Within r2SCAN+rVV10, Al1 In2 Sb3 in I4̄m2, tetragonal is found to have a net magnetization of 0.00 Bohr magnetons per atom.
Gd2GeO5 in P21/c was studied in r²SCAN (remark: the magnetic order is undecided), where its net magnetization equals 0.00 Bohr magnetons per atom.
Within r²SCAN, In1 La1 O1 in P4/nmm, tetragonal is found to have a net magnetization of 0.00 Bohr magnetons per atom.
I3 Li1 Sn1 in R3̄, rhombohedral was studied in HSE06, where its net magnetization equals 0.00 Bohr magnetons per atom.
Within r²SCAN, As1 N3 Si1 in P2₁, monoclinic is found to have a net magnetization of 0.00 Bohr magnetons per atom.
La3 N1 Si1 in Pnma, orthorhombic was studied in GGA-PBEsol, where its net magnetization equals 0.00 Bohr magnetons per atom.
Within r²SCAN, ScTi4N5 in C2/m is found to have a net magnetization of 0.00 Bohr magnetons per atom.
Within r²SCAN, Sc4O5 in I4/m is found to have a net magnetization of 0.00 Bohr magnetons per atom.